{"compound": "a-InGaO (In:Ga = 1:2)", "system": "13 O atoms (those within 4 Å of the defect) at an O vacancy (charge +2; the missing O was bonded to 1 In and 2 Ga; nearest metals In at 2.4 Å, Ga at 2.5 Å, Ga at 2.6 Å, Ga at 2.8 Å and Ga at 3.2 Å)", "method": "r2SCAN", "remark": "not checked against measurements; a learned potential made the glass; includes a lasting rearrangement of the glass; without the cell's charged background, about 0.2 eV higher per unit of positive charge", "initial-state ⟨EB(defect) − EB(no defect)⟩ for the O 1s level of the same atoms [eV]": 0.09}
{"compound": "amorphous mixed oxide of indium, gallium and zinc in the atomic proportions 3:1:2", "system": "12 O atoms (those within 4 Å of the defect) at an O vacancy holding one H (charge -1; as H on metal; the missing O was bonded to 3 In and 1 Ga; nearest metals In at 2.0 Å, Ga at 2.1 Å, In at 2.2 Å, In at 2.2 Å and Zn at 3.3 Å)", "method": "r2SCAN", "remark": "not checked against measurements; a learned potential made the glass; it may ionize in a larger cell; metals trap two of the electrons, and in HSE06 such forms are almost never as stable as charge +1; without the cell's charged background, about 0.2 eV higher per unit of positive charge", "initial-state ⟨EB(defect) − EB(no defect)⟩ for the O 1s level of the same atoms [eV]": -0.06}
{"compound": "a-GaZnO (Ga:Zn = 5:1)", "system": "11 non-hydroxyl O atoms (those within 4 Å of the defect) at interstitial H (charge +1; as a hydroxyl; nearest metals Ga at 2.3 Å, Zn at 2.3 Å, Ga at 2.7 Å, Ga at 3.0 Å and Ga at 3.6 Å)", "method": "r2SCAN", "remark": "not checked against measurements; a learned potential made the glass; without the cell's charged background, about 0.2 eV higher per unit of positive charge", "initial-state ⟨EB(defect) − EB(no defect)⟩ for the O 1s level of the same atoms [eV]": -0.07}
{"compound": "amorphous In-Ga-Zn oxide (In:Ga:Zn = 2:1:1)", "system": "13 O atoms (those within 4 Å of the defect) at an O vacancy holding one H (charge -1; as H on metal; the missing O was bonded to 1 In, 2 Ga and 1 Zn; nearest metals Ga at 1.6 Å, Ga at 1.6 Å, Zn at 2.1 Å, In at 2.1 Å and In at 3.7 Å)", "method": "r2SCAN", "remark": "not checked against measurements; a learned potential made the glass; it may ionize in a larger cell; metals trap two of the electrons, and in HSE06 such forms are almost never as stable as charge +1; without the cell's charged background, about 0.2 eV higher per unit of positive charge", "initial-state ⟨EB(defect) − EB(no defect)⟩ for the O 1s level of the same atoms [eV]": -0.13}